Calculated properties

At the rSCAN level, cubic PtAg3 in Pm-3m, #221 (remark: doubtful) shows a N(E) within ~0.4 eV of EF of 0.258 states/eV per atom.
At the PBEsol+SOC level, tetragonal KAgBr2 in P4/mmm, #123 (superlattice with a 1 + 1 repeat) shows an average electron effective mass of 0.23 m_0.
According to PET-OMat-S (machine-learned potential), HfTiInGa in P4mm has a formation enthalpy of -0.30 eV/atom.
At the r2SCAN level, orthorhombic V4MoWMnFe in Pmm2, #25 (superlattice with a 1 + 1 repeat) (remark: doubtful: the cells may be in different spin or electronic states, so their differences needn't come from the stated change) shows a formation enthalpy of -0.04 eV/atom.